| compound | symmetry | method | interband ε2 (3 eV) | interband ε2 (5 eV) |
|---|---|---|---|---|
| Y4Au2In5 | P2/m | r²SCAN | 13 | 5.8 |